| Formula | System | Method | Remark | Si-Ge bond length (min) [Å] | Maximum Si–Ge bond length [Å] | Si–C bond length to the adsorbate [Å] |
|---|---|---|---|---|---|---|
| Si$_{0.5}$Ge$_{0.5}$(100)-p(2×2) (clean, asymmetric-dimer model) | surface Si atom (bonded to 3 Ge, and to C of the adsorbate; 0.4 Å below the adsorbate-free surface's top heavy atom) beside reacted GaMe3 (split into C2H6Ga (on Ge) and CH3 (on Si)), coverage 0.82 per nm² | r2SCAN+rVV10 | one random arrangement of the alloy; other products may be lower | 2.40 | 2.45 | 1.88 |